DFT results

## gas-phase dissociation MoCp2Me → MoCpMe + Cp
ωB97M-V//ωB97X-D3(BJ) results
remark: not checked against measurements
bond dissociation energy at 0 K: 4.20 eV

## bond scission in a free Si(SiH₃)F molecule to form SiF and SiH₃
ωB97M-V//ωB97X-D3(BJ) results
remark: not checked against measurements
bond dissociation energy at 0 K: 2.45 eV

## reaction GeF₄(OH₂)(g) → GeF₃(OH₂)(g) + F(g)
ωB97M-V//ωB97X-D3(BJ) results
remark: not checked against measurements
bond dissociation energy at 0 K: 5.14 eV

## gas-phase dissociation GeCl3(OMe) → GeCl2(OMe) + Cl
PBE0-D3(BJ)//ωB97X-D3(BJ) results
remark: not checked against measurements
bond dissociation energy at 0 K: 3.81 eV

## reaction HfF₂(NH₃)(g) → HfF(NH₃)(g) + F(g)
ωB97M-V//ωB97X-D3(BJ) results
remark: not checked against measurements; the spin-orbit correction may lower a closed shell slightly too much
bond dissociation energy at 0 K: 6.71 eV

## the gas-phase dissociation P(tBu) → P + tBu
CCSD(T)//ωB97X-D3(BJ) results
remark: not checked against measurements
bond dissociation energy at 0 K: 2.37 eV

## gas-phase dissociation SiPhF3 → SiF3 + Ph
r²SCAN-D4//ωB97X-D3(BJ) results
remark: not checked against measurements
bond dissociation energy at 0 K: 4.36 eV

## bond scission in a free B(OH)₃ molecule to form B(OH)₂ and OH
B2GP-PLYP-D3(BJ)//ωB97X-D3(BJ) results
remark: not checked against measurements
bond dissociation energy at 0 K: 6.23 eV